Cs3B6H12Se4Br [P63mc], B on Se's site, site 6c at 0.23 0.77 0.6 by r²SCAN with HSE06 band edges => (0/-1) level relative to the valence band maximum 3.37 eV, (0/-1) level's depth below the conduction band minimum 2.25 eV